Compound  Symmetry  System  Functional  Mean electron mass [m_e]  experimental value
TiO2  P3221  -0.75% biaxial strain in the (0001) plane  GFN1-xTB (tight binding)  2.08  unstrained TiO2 (anatase, I41/amd): electron mass 1 m_e (single crystal)
HfZrTi2O8  C222  +1.6% uniaxial strain along [001]  DFT (PBEsol)  0.74  -